DFT results

We ran LDA on a sheet of ScSbSeTe<sub>2</sub> in R3m, no. 160 (1 monolayer) (remark: doubtful: it includes the strain energy of another functional's geometry) and found that its formation energy is -0.63 eV per atom.